Relaxed structures from a DFT study of these cases:
- tetrakis(dimethylamido)hafnium adsorbed on a full inhibitor layer of (dimethylamino)dimethyl(3,3,3-trifluoropropyl)silane (bound by SiMe2(C2H4CF3)(NMe2) + H* → SiC5H10F3* + C2H7N; 1.7 per nm²) on amorphous HfO2 with 6.7 OH per nm²
- the reaction Hf(NMe2)4 → HfC8H24N4(H)* (in which the surface's O-H bond parts, with what it took from the surface in brackets; Hf(NMe2)4 = tetrakis(dimethylamido)hafnium) at a full inhibitor layer of (dimethylamino)dimethyl(3,3,3-trifluoropropyl)silane (bound by SiMe2(C2H4CF3)(NMe2) + H* → SiC5H10F3* + C2H7N; 1.7 per nm²) on amorphous HfO2 with 6.7 OH per nm²
- the reaction O-H* + Hf(NMe2)4 → O-Hf(NMe2)3* + HNMe2 (Hf(NMe2)4 = tetrakis(dimethylamido)hafnium) at a full inhibitor layer of (dimethylamino)dimethyl(3,3,3-trifluoropropyl)silane (bound by SiMe2(C2H4CF3)(NMe2) + H* → SiC5H10F3* + C2H7N; 1.7 per nm²) on amorphous HfO2 with 6.7 OH per nm²
- the reaction O-[C5H10F3Si]* + Hf(NMe2)4 → O-Hf(NMe2)3* + [C5H10F3Si]NMe2 (Hf(NMe2)4 = tetrakis(dimethylamido)hafnium) at a full inhibitor layer of (dimethylamino)dimethyl(3,3,3-trifluoropropyl)silane (bound by SiMe2(C2H4CF3)(NMe2) + H* → SiC5H10F3* + C2H7N; 1.7 per nm²) on amorphous HfO2 with 6.7 OH per nm²
- tetrakis(dimethylamido)hafnium adsorbed on a full inhibitor layer of (dimethylamino)dimethyl(3,3,3-trifluoropropyl)silane (bound by SiMe2(C2H4CF3)(NMe2) + H* → SiC5H10F3* + C2H7N; 1.7 per nm²), less one molecule per cell, on amorphous HfO2 with 6.7 OH per nm²
- the reaction O-H* + Hf(NMe2)4 → O-Hf(NMe2)3* + HNMe2 (Hf(NMe2)4 = tetrakis(dimethylamido)hafnium) at a full inhibitor layer of (dimethylamino)dimethyl(3,3,3-trifluoropropyl)silane (bound by SiMe2(C2H4CF3)(NMe2) + H* → SiC5H10F3* + C2H7N; 1.7 per nm²), less one molecule per cell, on amorphous HfO2 with 6.7 OH per nm²
- the reaction Hf(NMe2)4 → HfC8H24N4(H)* (in which the surface's O-H bond parts, with what it took from the surface in brackets; Hf(NMe2)4 = tetrakis(dimethylamido)hafnium) at a full inhibitor layer of (dimethylamino)dimethyl(3,3,3-trifluoropropyl)silane (bound by SiMe2(C2H4CF3)(NMe2) + H* → SiC5H10F3* + C2H7N; 1.7 per nm²), less one molecule per cell, on amorphous HfO2 with 6.7 OH per nm²
- the reaction O-[C5H10F3Si]* + Hf(NMe2)4 → O-Hf(NMe2)3* + [C5H10F3Si]NMe2 (Hf(NMe2)4 = tetrakis(dimethylamido)hafnium) at a full inhibitor layer of (dimethylamino)dimethyl(3,3,3-trifluoropropyl)silane (bound by SiMe2(C2H4CF3)(NMe2) + H* → SiC5H10F3* + C2H7N; 1.7 per nm²), less one molecule per cell, on amorphous HfO2 with 6.7 OH per nm²

They can include metastable forms and reference structures, such as a clean host or a free molecule. Learned potentials proposed many of the starting structures, and made any amorphous part.

A slab (C5F3H23Hf28O63Si), relaxed in r2SCAN+rVV10 with the first 49 atoms held:
123
Lattice="11.0452 0 0 -0.3012 10.8186 0 0 0 30" pbc="T T F"
H 3.936 6.808 6
O 4.147 7.473 6.655
H 0.503 1.544 7.021
H 2.618 3.776 7.005
O 1.034 0.885 7.479
O 1.971 3.436 7.627
H 6.892 8.544 7.691
O 1.544 9.102 7.87
O 9.528 8.735 8.066
Hf 3.057 7.979 8.209
H 4.377 10.627 8.22
O 2.018 6.307 8.3
O 4.565 9.685 8.312
O 6.901 8.257 8.61
Hf -0.088 9.996 8.559
O 10.165 4.413 8.75
Hf 2.333 1.742 8.914
O 4.261 1.958 8.916
Hf 1.026 4.792 8.981
H 6.879 6.044 8.958
O 9.872 0.572 9.287
O 6.962 5.309 9.578
O 7.571 2.533 9.751
Hf 8.725 8.243 9.782
O 1.72 0.124 9.932
Hf 5.617 9.168 10.042
O 1.548 3.061 10.13
Hf 8.717 4.309 10.109
O 3.958 7.954 10.117
Hf 5.618 2.347 10.356
O 9.403 6.454 10.389
O 10.53 9.066 10.431
O 5.564 0.263 10.567
Hf 8.797 1.012 10.78
O 7.66 9.826 10.836
O 0.983 5.385 10.872
O 5.046 4.194 10.951
O 6.887 7.56 10.973
O 9.74 2.813 11.216
Hf 6.206 5.764 11.69
O 1.466 8.172 11.661
Hf 0.733 10.249 11.7
Hf -0.152 6.857 11.828
Hf 0.517 3.438 11.92
O 7.726 4.499 11.956
O 4.279 2.079 12.061
O 6.846 1.814 12.203
Hf 3.387 7.977 12.179
O 5.192 9.052 12.168
O 9.956 0.165 12.263
O 0.981 1.479 12.339
O 4.174 6.112 12.329
O 2.794 10.176 12.545
Hf 5.156 0.3 12.633
O 10.297 5.038 12.597
Hf 7.387 8.7 12.741
Hf 4.029 4.001 12.773
O 9.407 8.091 12.789
O 2.089 3.881 13.163
O 6.739 6.884 13.464
O 6.693 10.46 13.485
Hf 7.479 3.127 13.611
O 5.775 4.252 13.618
O 0.449 9.903 13.728
O 0.387 6.869 13.92
Hf 10.789 1.064 13.991
O -0.07 3.155 14.228
O 3.015 8.107 14.239
O 8.861 1.729 14.262
O 4.433 0.133 14.527
Hf 10.224 5.15 14.583
O 8.279 4.701 14.803
Hf 10.158 8.596 14.752
O 7.947 8.765 14.828
Hf 2.246 10.079 14.761
H 5.791 4.879 14.942
O 3.208 5.201 15.031
Hf 7.914 0.131 15.138
O 1.57 1.225 15.069
O 6.559 1.862 15.079
Hf 1.864 3.325 15.161
O 3.896 2.85 15.278
Hf 7.42 6.699 15.367
Hf 1.928 6.797 15.371
O 9.63 10.521 15.393
O 9.456 6.839 15.622
O 0.747 5.045 15.822
O 5.877 5.325 15.861
O 0.993 8.618 15.859
Hf 4.926 1.319 16.074
O 3.112 10.678 16.705
O 6.247 10.706 16.705
Hf 4.188 4.676 16.822
O 6.606 7.702 16.911
H 6.152 9.774 16.985
O 2.959 6.471 17.169
O 2.363 3.581 17.251
H 5.967 7.22 17.449
H 2.519 10.729 17.46
O 5.06 2.8 17.574
H 1.683 4.142 17.643
H 3.091 6.933 17.999
H 5.607 2.863 18.358
O 4.92 5.422 18.539
H 8.097 5.618 18.511
H 7.611 3.939 18.695
C 7.655 4.902 19.211
H 6.53 7.937 19.592
Si 5.98 5.525 19.774
H 8.35 4.799 20.048
H 4.34 2.911 20.102
C 6.136 7.283 20.372
H 6.027 2.533 20.489
H 5.171 7.681 20.694
C 5.117 3.014 20.864
C 5.361 4.478 21.212
H 6.816 7.346 21.225
H 4.433 4.922 21.585
F 4.472 0.891 21.672
C 4.672 2.178 22.034
H 6.086 4.548 22.029
F 3.515 2.62 22.564
F 5.581 2.167 23.029

A slab (C13F3H47Hf29N4O63Si), relaxed in r2SCAN+rVV10 with the first 49 atoms held:
160
Lattice="11.0452 0 0 -0.3012 10.8186 0 0 0 30" pbc="T T F"
H 3.936 6.808 6
O 4.147 7.473 6.655
H 0.503 1.544 7.021
H 2.618 3.776 7.005
O 1.034 0.885 7.479
O 1.971 3.436 7.627
H 6.892 8.544 7.691
O 1.544 9.102 7.87
O 9.528 8.735 8.066
Hf 3.057 7.979 8.209
H 4.377 10.627 8.22
O 2.018 6.307 8.3
O 4.565 9.685 8.312
O 6.901 8.257 8.61
Hf -0.088 9.996 8.559
O 10.165 4.413 8.75
Hf 2.333 1.742 8.914
O 4.261 1.958 8.916
Hf 1.026 4.792 8.981
H 6.879 6.044 8.958
O 9.872 0.572 9.287
O 6.962 5.309 9.578
O 7.571 2.533 9.751
Hf 8.725 8.243 9.782
O 1.72 0.124 9.932
Hf 5.617 9.168 10.042
O 1.548 3.061 10.13
Hf 8.717 4.309 10.109
O 3.958 7.954 10.117
Hf 5.618 2.347 10.356
O 9.403 6.454 10.389
O 10.53 9.066 10.431
O 5.564 0.263 10.567
Hf 8.797 1.012 10.78
O 7.66 9.826 10.836
O 0.983 5.385 10.872
O 5.046 4.194 10.951
O 6.887 7.56 10.973
O 9.74 2.813 11.216
Hf 6.206 5.764 11.69
O 1.466 8.172 11.661
Hf 0.733 10.249 11.7
Hf -0.152 6.857 11.828
Hf 0.517 3.438 11.92
O 7.726 4.499 11.956
O 4.279 2.079 12.061
O 6.846 1.814 12.203
Hf 3.387 7.977 12.179
O 5.192 9.052 12.168
O 9.942 0.162 12.27
O 0.97 1.47 12.334
O 4.177 6.112 12.329
O 2.796 10.174 12.541
Hf 5.152 0.3 12.633
O 10.294 5.036 12.586
Hf 7.384 8.71 12.747
Hf 4.028 4.009 12.786
O 9.401 8.085 12.796
O 2.088 3.849 13.156
O 6.734 6.887 13.462
O 6.69 10.465 13.513
Hf 7.483 3.118 13.603
O 5.782 4.238 13.626
O 0.449 9.895 13.724
O 0.387 6.863 13.915
Hf 10.781 1.056 13.988
O -0.077 3.156 14.216
O 3.03 8.114 14.238
O 8.86 1.73 14.286
O 4.418 0.163 14.521
Hf 10.24 5.157 14.568
O 8.288 4.705 14.786
Hf 10.166 8.585 14.755
O 7.938 8.751 14.846
Hf 2.247 10.079 14.755
H 5.823 4.841 14.944
O 3.224 5.185 14.956
O 1.573 1.215 15.053
O 6.573 1.877 15.129
Hf 7.915 0.133 15.174
Hf 1.859 3.302 15.153
O 3.888 2.846 15.279
Hf 7.424 6.696 15.351
Hf 1.964 6.788 15.37
O 9.632 10.5 15.378
O 9.457 6.827 15.641
O 0.754 5.043 15.82
O 5.905 5.292 15.866
O 0.993 8.604 15.856
Hf 4.922 1.317 16.086
H 8.811 3.761 16.746
O 6.178 10.645 16.677
O 3.106 10.667 16.698
Hf 4.171 4.687 16.78
O 6.572 7.649 16.921
H 6.048 9.704 16.904
O 3.002 6.461 17.111
F 10.736 2.066 17.154
O 2.349 3.609 17.244
H 5.925 7.109 17.396
F 8.726 1.33 17.549
H 2.522 10.676 17.462
O 4.978 2.782 17.613
H 1.659 4.208 17.556
C 9.108 3.653 17.794
C 9.652 2.266 17.926
H 9.943 4.341 17.967
H 7.091 4.349 18.13
H 2.969 6.797 18.093
H 5.593 2.928 18.334
O 4.955 5.381 18.536
C 7.9 3.9 18.714
H 1.828 8.801 18.666
H 0.814 6.671 18.83
H 7.843 7.126 18.836
H 9.542 6.718 18.998
H 6.377 8.688 19.032
H 7.531 2.935 19.076
F 10.001 1.945 19.186
H 3.43 9.107 19.367
C 8.59 6.753 19.539
C 2.491 8.572 19.515
N 2.73 7.137 19.607
H 1.601 5.363 19.738
C 1.454 6.445 19.701
H 5.472 9.932 19.91
H 3.616 3.376 20.014
C 6.091 9.026 20.028
Si 8.207 5.051 20.161
Hf 4.556 6.188 20.231
H 8.707 7.482 20.343
H 2.006 8.965 20.422
H 10.534 4.356 20.542
H 0.89 6.736 20.6
H 7.009 9.34 20.551
H 5.979 3.113 20.658
N 5.381 7.997 20.753
H 2.078 3.493 20.876
C 3.171 3.583 20.991
C 9.655 4.449 21.187
N 6.717 5.036 21.177
C 6.356 3.647 21.531
N 3.545 4.895 21.484
H 9.495 3.472 21.646
H 3.478 2.777 21.678
H 7.208 3.09 21.943
H 4.298 9.392 21.924
H 9.914 5.162 21.973
C 4.925 8.493 22.031
H 7.276 6.788 22.222
H 5.557 3.666 22.272
C 6.939 5.775 22.436
H 1.753 5.087 22.585
H 4.323 7.743 22.56
C 2.844 5.181 22.712
H 5.761 8.754 22.702
H 5.999 5.837 22.994
H 7.674 5.271 23.078
H 3.045 6.196 23.063
H 3.128 4.488 23.522

A slab (C6H31Hf29N3O63), relaxed in r2SCAN+rVV10 with the first 49 atoms held:
132
Lattice="11.0452 0 0 -0.3012 10.8186 0 0 0 30" pbc="T T F"
H 3.936 6.808 6
O 4.147 7.473 6.655
H 0.503 1.544 7.021
H 2.618 3.776 7.005
O 1.034 0.885 7.479
O 1.971 3.436 7.627
H 6.892 8.544 7.691
O 1.544 9.102 7.87
O 9.528 8.735 8.066
Hf 3.057 7.979 8.209
H 4.377 10.627 8.22
O 2.018 6.307 8.3
O 4.565 9.685 8.312
O 6.901 8.257 8.61
Hf -0.088 9.996 8.559
O 10.165 4.413 8.75
Hf 2.333 1.742 8.914
O 4.261 1.958 8.916
Hf 1.026 4.792 8.981
H 6.879 6.044 8.958
O 9.872 0.572 9.287
O 6.962 5.309 9.578
O 7.571 2.533 9.751
Hf 8.725 8.243 9.782
O 1.72 0.124 9.932
Hf 5.617 9.168 10.042
O 1.548 3.061 10.13
Hf 8.717 4.309 10.109
O 3.958 7.954 10.117
Hf 5.618 2.347 10.356
O 9.403 6.454 10.389
O 10.53 9.066 10.431
O 5.564 0.263 10.567
Hf 8.797 1.012 10.78
O 7.66 9.826 10.836
O 0.983 5.385 10.872
O 5.046 4.194 10.951
O 6.887 7.56 10.973
O 9.74 2.813 11.216
Hf 6.206 5.764 11.69
O 1.466 8.172 11.661
Hf 0.733 10.249 11.7
Hf -0.152 6.857 11.828
Hf 0.517 3.438 11.92
O 7.726 4.499 11.956
O 4.279 2.079 12.061
O 6.846 1.814 12.203
Hf 3.387 7.977 12.179
O 5.192 9.052 12.168
O 9.96 0.185 12.251
O 0.995 1.499 12.343
O 4.175 6.11 12.347
O 2.786 10.177 12.529
Hf 5.164 0.294 12.631
O 10.299 5.04 12.587
Hf 7.38 8.691 12.74
Hf 4.034 3.972 12.758
O 9.39 8.097 12.766
O 2.106 3.971 13.234
O 6.735 6.875 13.473
O 6.703 10.464 13.463
Hf 7.47 3.129 13.612
O 5.757 4.254 13.635
O 0.42 9.923 13.701
O 0.355 6.892 13.932
Hf 10.772 1.076 13.984
O -0.073 3.156 14.212
O 2.957 8.107 14.245
O 8.846 1.74 14.263
O 4.432 0.068 14.515
Hf 10.221 5.155 14.571
Hf 10.131 8.612 14.738
Hf 2.209 10.065 14.743
O 8.285 4.695 14.779
O 7.929 8.77 14.826
H 5.886 4.82 15.022
Hf 7.9 0.13 15.13
O 1.536 1.226 15.083
O 6.531 1.842 15.06
O 3.895 2.818 15.229
Hf 1.841 3.296 15.215
O 3.249 5.344 15.36
Hf 7.413 6.698 15.378
Hf 1.866 6.81 15.428
O 9.608 10.537 15.38
O 9.441 6.845 15.627
O 0.742 5.031 15.797
O 0.904 8.715 15.821
Hf 4.908 1.248 16.049
O 5.997 5.226 15.952
O 3.068 10.663 16.691
O 6.215 10.657 16.671
Hf 4.297 4.459 16.822
O 6.528 7.719 16.867
H 6.13 9.712 16.921
O 2.392 3.478 17.239
O 2.153 7.137 17.449
H 5.911 7.253 17.444
H 2.468 10.777 17.434
O 5.139 2.634 17.634
H 1.766 8.016 17.569
H 1.848 4.018 17.885
H -0.146 6.195 18.151
H 10.36 4.523 18.276
O 4.248 5.581 18.363
H 5.61 2.607 18.469
C 10.847 5.342 18.829
H 1.275 9.753 19.062
N 1.128 4.952 19.287
H 0.332 8.299 19.437
Hf 2.727 6.297 19.454
H 0.553 2.946 19.649
H 10.187 5.601 19.67
C 1.123 8.954 19.817
H 3.612 9.905 19.988
N 2.329 8.218 20.097
C 1.032 3.792 20.166
H 4.96 4.317 20.367
H 2.023 3.47 20.49
C 3.353 9.068 20.661
H 0.727 9.454 20.714
H 4.267 8.497 20.847
H 0.436 4.006 21.065
N 3.595 5.662 21.211
C 4.619 4.649 21.349
H 3.038 9.51 21.618
H 4.251 3.771 21.905
H 5.493 5.028 21.901
H 2.425 6.911 22.428
C 3.185 6.133 22.52
H 2.766 5.318 23.13
H 4.034 6.55 23.084

A molecule (C7F3H16NSi), relaxed in r2SCAN+rVV10:
28
C7F3H16NSi
Si -0.305 0.874 -0.067
C 0.555 2.014 1.135
H -0.145 2.677 1.646
H 1.264 2.649 0.599
H 1.111 1.463 1.897
C -1.373 1.879 -1.231
H -1.897 1.237 -1.944
H -2.127 2.449 -0.684
H -0.776 2.591 -1.808
F 2.185 -2.521 -2.095
C 2.798 -1.785 -1.143
F 3.529 -2.642 -0.399
F 3.671 -0.976 -1.779
C 1.817 -1.018 -0.301
C 0.967 -0.043 -1.108
H 1.194 -1.755 0.212
H 2.399 -0.503 0.467
H 1.609 0.702 -1.591
H 0.465 -0.574 -1.923
C -1.876 0.005 2.064
N -1.184 -0.315 0.831
C -1.801 -1.431 0.14
H -2.922 0.306 1.897
H -1.892 -0.867 2.729
H -1.371 0.813 2.592
H -1.788 -2.328 0.771
H -1.26 -1.667 -0.778
H -2.849 -1.234 -0.13
